Computed values

diamond cubic elemental silicon, gold–lithium defect pair (Au_{Si}–Li_{i}), charge -1, spin 1/2, about C1 symmetry, nucleus: Si with 4 Si at 2.35 to 2.37 Å, 5.88 Å from the atom with the most spin
functional: r2SCAN on HSE06 geometries
net spin on the atom (in its Voronoi cell): 0.031 electrons

Mo(EtBz)2/H2O thermal ALD process for Mo on Mo(321), doses: 10 Pa for 2 s then 100 Pa for 10 s, with 5 s purges, PhEt: ethylbenzene
functional: a mean-field microkinetic model on optB88-vdW//rev-vdW-DF2 (worse than guessing on published processes)
remark: this model missed its lab check; every site acts as a step edge in the model; the precursor already loosens a ligand as it lands; the model has no sink for the precursor's carbon, so any that stays limits growth; saturation is unsure, as dense layers rebuild the surface; unlimited, CVD-like growth from an endless supply of gas, with solid MoC favoured; the precursor alone deposits more if its residues can form a compound
net Mo growth per cycle (400 °C): 52 atoms/nm²

polar tetragonal (P4mm) KNbO3(001) slab between the (001) faces of two short-circuited rhodium electrodes, NbO2-terminated bottom, KO-terminated top, 16 cation monolayers, fcc Rh electrodes strained to match the film, abrupt single-domain supercell, polarization pointing toward the top electrode, plane 1 at the interface the polarization points away from
functional: r2SCAN+rVV10
remark: not checked against measurements
out-of-plane polar cation-anion offset in cation plane 7: 0.15 Å
out-of-plane polar cation-anion offset in cation plane 8: 0.10 Å
out-of-plane polar cation-anion offset in cation plane 9: 0.15 Å
out-of-plane polar cation-anion offset in cation plane 10: 0.10 Å
out-of-plane polar cation-anion offset in cation plane 11: 0.15 Å
out-of-plane polar cation-anion offset in cation plane 12: 0.10 Å

hydroxylated wurtzite ZnO(10-10), with 3.0 terminal OH, 3.0 bridging OH and 3.0 H2O per nm², N atom (in C6H18N3Sn; bonded to 2 C and Sn; accepting an H bond from O) of the adsorbed product of the step O-H* + Sn(NMe2)4 → O-Sn(NMe2)3* + HNMe2, coverage 0.75 per nm²
functional: HSE06 ΔSCF on r2SCAN+rVV10 geometries
remark: its lab check passed, but had no case like this; the product may have lower forms
core-level N 1s binding energy (from the vacuum level of the adsorbate-free surface, calibrated to one measured line): 403.14 eV

In-Zn-O in the amorphous phase (In:Zn at. ratio 5:1), O atom (bonded to 3 In and 1 Zn; 3.66 Å from the defect) at an O vacancy with one H 2.8 Å away (charge -1; as H on metal; the missing O was bonded to 2 In and 1 Zn; the metals nearest to the vacant site are In at 1.8 Å, Zn at 1.9 Å, In at 2.5 Å, Zn at 2.7 Å and In at 3.6 Å)
functional: LAK on r2SCAN geometries
remark: such values missed their lab check; a learned potential made the glass; it may ionize in a larger cell; metals trap two of the electrons, and in HSE06 such forms are almost never as stable as charge +1
quadrupole coupling C_Q of ¹⁷O: 2.83 MHz

o-hafnium dioxide (space group Pca2_1, #29), silicon–oxygen defect pair (Si_{Hf}–O_{i}), charge -2, at a 3-fold site of O, C1 symmetry, local vibrational mode: the 2nd highest of 3 found about its light atoms, mostly of atoms other than the defect's Si and O
functional: PBEsol at r2SCAN's lattice
remark: its lab check passed, but had no case like this; may lie within the host's longitudinal optical band
harmonic wavenumber: 809 cm-1

α-aluminium oxide (space group R-3c, #167), germanium–lanthanum defect pair (Ge_{Al}–La_{Al}), charge +2, spin 1/2, about C1 symmetry, nucleus: O with 4 Al at 1.88 to 2.24 Å and 1 O at 2.09 Å, with the most spin
functional: r2SCAN on HSE06 geometries
remark: in a test radical the isotropic part was over 25% off the all-electron value
isotropic ¹⁷O hyperfine coupling a: -77.7 MHz
axial ¹⁷O hyperfine coupling b (A∥ = a + 2b): -77.7 MHz

amorphous SiO2 with 4.1 OH per nm², reaction O-H* + O-BF2* → (O)2BF* + HF (later ligand exchange; following O-H* + BF3 → O-BF2* + HF; the grafted B is bonded to one O and one OH of the surface), 1.45 nm² cell
functional: transition-state theory on HSE06-D3(BJ)//r2SCAN+rVV10 with a CCSD(T) cluster correction
remark: r2SCAN+rVV10 missed its lab check on barriers; one patch of a glass that a learned potential made
log10 of the rate constant of crossing the barrier in s⁻¹ (100 °C): -2.2
log10 of the rate constant of crossing the barrier in s⁻¹ (200 °C): 0.8
log10 of the rate constant of crossing the barrier in s⁻¹ (300 °C): 2.8
log10 of the rate constant of crossing the barrier in s⁻¹ (400 °C): 4.2

the reaction Pt(CH3)2(CO)2* → Pt(CH3)2(CO)* + CO* on Si-terminated PtSi(011) (axes b < a < c) precovered with 5.7 Cl per nm², 1.58 nm² cell
functional: harmonic transition-state theory on rev-vdW-DF2
remark: this method missed its lab check on clean surfaces' barriers; may be too fast, as any rise to the separated fragments isn't counted
log10 of the reaction probability per collision from the gas (300 °C, if the layer doesn't block it): -11.4

AlN in the wurtzite structure with 25% Mg and 25% Hf cation substitution in the form of all-dopant cation columns along the c direction, Al24Mg12Hf12N48 periodic cell, no epitaxial constraint, relaxed lattice
functional: hybrid DFT (HSE06)
remark: the same calculation in r2SCAN+rVV10 missed its lab check
electromechanical coupling kt²: 23.2 %

Mg_1 on Pt(111)
functional: r2SCAN+rVV10
remark: this method missed its lab check on barriers; the program warned about an electronic state
hopping diffusion barrier in the easiest direction: 0.145 eV

pristine Ir(111) surface, reaction RuCp2 → C10H9Ru* + H* (dissociative adsorption), surface supercell of 1.02 nm²
functional: r2SCAN+rVV10
remark: the saddle may be that of another motion
zero-point correction to the activation barrier (from the adsorbed state): -0.04 eV
zero-point correction to the transition-state energy (relative to the separated reactants): -0.05 eV